When monoclinic HgTl$_2$SiF$_6$ in C2/m is calculated with DFT-r2SCAN, the hole mass (at 3° from a) is 0.51 m_e, the hole mass (along b) is 0.95 m_e and the hole mass (at 3° from the normal to the ab plane) is 14 m_e.
When orthorhombic SrNa$_2$Br$_4$ in Imma is calculated with r2SCAN+rVV10, the hole mass (along a) is 0.97 m_e and the hole mass (along c) is 9.7 m_e.
We ran r2SCAN+rVV10 on triclinic C$_{18}$H$_{18}$N$_4$NiO$_6$ in P$\bar{1}$ and found that its hole mass (along [110]) is 1.4 m_e and its hole mass (at 18° from the normal to the ab plane) is 31 m_e.
We ran DFT-r2SCAN on rhombohedral U$_3$PaNa$_4$N$_8$ in R$\bar{3}$m and found that its hole mass (in the ab plane) is 8.0 m_e and its hole mass (along c) is 13 m_e.